Simulation summary

When neutral antisite Ti on the Pd sublattice (Ti_Pd) in trigonal PdTiTe4 (P-3m1) (24-atom cell, chemical potentials of the pure elements) is calculated with r²SCAN (remark: doubtful: it includes the strain energy of another functional's geometry), the ΔE_f is -0.97 eV. We ran HSE on Mn substituting for V in V2MoB6 (P6/mmm) (1 in 6) (remark: doubtful: it includes the strain energy of another functional's geometry) and found that its energy of substitution is 1.99 eV.